[PBEsol0] AlBAs2 (R3m, rhombohedral), under biaxial strain of +2% in the (0001) plane, other dimensions fixed: calculated smallest valence-to-conduction band gap at the same k-point = 1.722 eV
[GW (G0W0 from r²SCAN)] ScCuSeTe (R-3m, rhombohedral): calculated smallest valence-to-conduction band gap at the same k-point = 2.116 eV
[HSE06] HgZn5S5Se (P3m1, trigonal): calculated smallest valence-to-conduction band gap at the same k-point = 1.875 eV
[HSE06] ordered Sc0.5Al0.5N (I4_1/amd, tetragonal): calculated smallest valence-to-conduction band gap at the same k-point = 2.194 eV
[HSE06] PbBr3 (C2/m): calculated smallest valence-to-conduction band gap at the same k-point = 2.898 eV
[HSE06] Ag4TiTe4 (I-42m, tetragonal), -1.5% (110) biaxial strain: calculated smallest valence-to-conduction band gap at the same k-point = 1.871 eV, strain energy per atom = 2.763 meV atom⁻¹, half-trace of the in-plane stress tensor (compression negative) = -0.991 GPa
[HSE06] IrPTe (P213): calculated smallest valence-to-conduction band gap at the same k-point = 2.247 eV
[MN15] KRb3Sr4Bi4 (I4mm, tetragonal), under biaxial strain of +3.6% in the (001) plane, other dimensions fixed: calculated smallest valence-to-conduction band gap at the same k-point = 1.887 eV
[DD-RSH-CAM] Cd2HgTe3 (P-4m2, tetragonal): calculated smallest valence-to-conduction band gap at the same k-point = 0.995 eV
[B3LYP] ordered AlAs0.8Sb0.2 (I-4m2, tetragonal): calculated smallest valence-to-conduction band gap at the same k-point = 2.442 eV
[HSE06] strontium peroxide (SrO2) (Immm, orthorhombic), at 7.5 GPa: calculated smallest valence-to-conduction band gap at the same k-point = 4.503 eV
[LDA] Zr3S3Se2Te (Cm, monoclinic), under biaxial strain of +1.5% in the (001) plane, other dimensions fixed (remark: doubtful: the gap is so narrow that the bands may be crossed or inverted): calculated smallest valence-to-conduction band gap at the same k-point = 0.343 eV
[HSE06] NaGaAs (C2/m, monoclinic), under biaxial strain of -3% in the (001) plane, other dimensions fixed: calculated smallest valence-to-conduction band gap at the same k-point = 1.274 eV, strain energy per atom = 13.95 meV atom⁻¹, half-trace of the in-plane stress tensor (compression negative) = -3.417 GPa
[PBE0+SOC] YCuHfS4 (Imma, orthorhombic), same cell size and shape as ScCuHfS4: calculated smallest valence-to-conduction band gap at the same k-point = 1.396 eV
[HSE06] lithium indium diselenide (LiInSe2) (R-3m, rhombohedral): calculated smallest valence-to-conduction band gap at the same k-point = 1.892 eV; vs lab value: LiInSe2 (Pna21): band gap 2.83 eV (298 K)
[r²SCANh] SnGe2N4 (Imma, orthorhombic), under biaxial strain of +1.5% in the (010) plane, other dimensions fixed: calculated smallest valence-to-conduction band gap at the same k-point = 1.692 eV